First-principles data

When Cl3 Cr1 Rb1 in C2/c, no. 15 (temperature: 300 K) is calculated with r2SCAN+U+rVV10, the cubic forces at classical thermal displacements percent of harmonic is 24, the four phonon percent of heat carrying phonons scattering is 17 and the tunnelling percent of conductivity is 37.
We ran r2SCAN on MoO2-type technetium dioxide (temperature: 600 K) and found that its lattice thermal conductivity (a) is 13 W/(m K), its lattice thermal conductivity (b) is 16 W/(m K) and its lattice thermal conductivity (c) is 13 W/(m K).
When YPd2Si2 in I4/mmm is calculated with r2SCAN, the resistivity at 300 K (a) is 21 μΩ cm and the resistivity at 300 K (c) is 8.7 μΩ cm.
We ran r2SCAN on Ag1 Cu4 Zr1 in F-43m, no. 216 and found that its plasma energy is 4.2 eV, its root mean square Fermi speed is 0.38 ×10⁶ m/s, its coupling weighted logarithmic mean phonon energy is 16 meV, its coupling weighted root mean square phonon energy is 18 meV, its lambda times mean square phonon energy is 160 meV² and its phonon energy below which half of lambda lies is 16 meV.
We ran HSE06 + SOC on p-type transport in Ag2 Cu2 S4 Ti1 in I-42m, no. 121 and found that its Seebeck coefficient at 300 K (doping 1e+18 per cm³) is 606 μV/K, its Seebeck coefficient at 300 K (doping 1e+19 per cm³) is 409 μV/K, its Seebeck coefficient at 300 K (doping 1e+20 per cm³) is 219 μV/K and its Seebeck coefficient at 300 K (doping 1e+21 per cm³) is 91 μV/K.
We ran r2SCAN on Ni2Zn11 in I-43m and found that its plasma energy is 4.6 eV, its root mean square Fermi speed is 1.07 ×10⁶ m/s, its states of both spins at Fermi level is 0.09 per eV per atom, its electron phonon coupling lambda is 0.14, its transport electron phonon coupling is 0.16 and its phonon energy below which half of the transport coupling lies is 13 meV.
When B3 Be2 O7 Rb1 in Pmn21, no. 31 is calculated with r2SCAN, the highest polar longitudinal frequency is 1581 cm-1.
We ran r2SCAN+rVV10 on Ba3VS5 in Pnma and found that its rms displacement along one axis at 0 K (Ba) is 0.041 Å, its rms displacement along one axis at 0 K (V) is 0.043 Å and its rms displacement along one axis at 0 K (S) is 0.059 Å.
We ran r2SCAN and HSE06 on copper pyrovanadate in P-1, no. 2 and found that its highest polar longitudinal frequency is 1000 cm-1.
We ran r2SCAN on orthorhombic perovskite bismuth indate in Pna21, no. 33 and found that its strongest Raman line is 99 cm-1, its strongest Raman line percent of area is 20, its strongest Raman line efficiency is 410 ×10⁻⁹ per cm per sr, its total Raman efficiency is 2000 ×10⁻⁹ per cm per sr and its mean electronic permittivity is 5.44.
When BaAuAs in P63/mmc is calculated with r2SCAN+rVV10 (remark: without LO-TO splitting), the highest zone-center phonon is 144 cm-1.
We ran r2SCAN and r2SCAN+rVV10 on As1 Ge1 P1 in P21, no. 4 (remark: signs depend on the cell's orientation) and found that its electrons' part of the Pockels coefficient (r52) is 1.27 pm/V, its electrons' part of the Pockels coefficient (r41) is 1.27 pm/V, its electrons' part of the Pockels coefficient (r63) is 1.11 pm/V, its electrons' part of the Pockels coefficient (r32) is -0.35 pm/V, its electrons' part of the Pockels coefficient (r12) is -0.51 pm/V and its electrons' part of the Pockels coefficient (r61) is -0.52 pm/V.